| compound | system | method | remark | result |
|---|---|---|---|---|
| amorphous InGaZnO_x (In/Ga/Zn molar ratio 1/1/4) | O atom (bonded to 2 In and 1 Zn at 1.94 to 2.13 Å), non-defective cell, melt-quench realization 4 | r²SCAN | such values missed their lab check; a learned potential made the glass | ¹⁷O NMR quadrupolar coupling parameter C_Q 4.57 MHz; EFG tensor asymmetry 0.14 |
| Ti(CH3)Cl3 adspecies on the Si termination of C54 TiSi2(111) | - | rev-vdW-DF2 | this method missed its lab check; some starts fell apart, so it may be short-lived | surface binding energy of the adsorbate, Eb (negative if bound) -1.11 eV; E_form using solid Ti and CH4, HCl and H2 gases as references -4.04 eV |
| ZnO (P63mc) with Nb on 2.08% of the Zn sites (8.8×10²⁰ cm⁻³) | periodic array of neutral dopants, at the undoped r2SCAN lattice, site symmetry m, no spin-orbit coupling | LAK on r2SCAN geometries | not checked against measurements; another form is close in energy, and other methods may prefer it | mean energy of the lowest majority-spin Nb d level in the conduction band (above the valence band edge) 2.07 eV; bottom of the lowest majority-spin Nb d level in the conduction band (above the valence band edge) 2.02 eV; top of the lowest majority-spin Nb d level in the conduction band (above the valence band edge) 2.10 eV; occupancy of the lowest majority-spin Nb d level in the conduction band 100 %; share on Nb of the lowest majority-spin Nb d level in the conduction band 70 % |
| Os2Al3-type Ru2Al3(110) + 7.7 O/nm² (random deposition, annealed) | arithmetic mean, n = 2 samples, simulation cell 155 Å² in area | r2SCAN + Boltzmann transport | this method missed its lab check on pure metals | diffuse scattering fraction 1 - p (0 for specular scattering) 0.769; direction-averaged (ρ − ρ_bulk)·d per surface of a thick film 39.17 μΩ cm nm; thickness-normalized surface resistivity contribution, Δρ·t per surface, thick film, [1-10] current direction 24.58 μΩ cm nm; thickness-normalized surface resistivity contribution, Δρ·t per surface, thick film, [001] current direction 53.75 μΩ cm nm |
| non-crystalline InGaZnO4 | In atom (with a share of the trapped electrons; neighbours O at 2.03, 2.13, 2.44 and 2.56 Å; nearest metal In at 2.98 Å; 3.06 Å from the defect) at interstitial H (charge -1; as a hydroxyl; nearest metals Zn at 2.4 Å, Zn at 2.4 Å, Zn at 2.4 Å, Zn at 2.9 Å and Zn at 3.0 Å) | r²SCAN | such values missed their lab check, which had only other elements; a learned potential made the glass; metals trap two of the electrons, and in HSE06 such forms are almost never as stable as charge +1; includes a lasting rearrangement of the glass; the sign means little, as η is near 1 | ¹¹⁵In quadrupole coupling C_Q (eQV_zz/h) -409 MHz; EFG tensor asymmetry 0.95 |
| wz-ZnO with a cation-site Mg concentration of 50% | (0001) film, in-plane biaxial strain -1%, a single quasi-random Zn24Mg24O48 configuration, best (lowest) unconstrained path found for reversing P in 48 f.u. | HSE06 on r2SCAN+rVV10 geometries | not checked against measurements | energy barrier to polarisation reversal, ΔEb 53.2 meV per formula unit |
| hydrogenated amorphous silicon nitride (SiN:H) with 20% H (modelled as Si44N62H26) | reaction Si-N + CH3OH → Si-OCH3 + H-N of one molecule with one Si-N bond, at one 1.74 Å bond picked as typical, with the attacked Si bonded to 1 H and 3 N, and the leaving N to 3 Si at angles of 111° and 126° to the bond | PBE0-D3(BJ) on r2SCAN+rVV10 geometries | not checked against measurements; the glass is a bond-switching model | energy of the molecular precursor state relative to the gas-phase molecule plus the empty glass 1.21 eV |
| TiN (100), bare | reaction [C4H9S]* + Mo(NtBu)2(NMe2)2 → NMe2* + [C4H9S]Mo(NtBu)2(NMe2) (Mo(NtBu)2(NMe2)2 = bis(tert-butylimido)bis(dimethylamido)molybdenum) at a full inhibitor layer of butanethiol (bound by BuSH → C4H9S* + ½ H2; 5.6 per nm²), less one molecule per cell,, 1.78 nm² supercell | rev-vdW-DF2//r2SCAN+rVV10 | not checked against measurements; from a constrained structure, not a true saddle; its electronic state is in doubt; the reference layer relaxed to a lower form | activation energy Ea referenced to the adsorbed state 6.27 eV |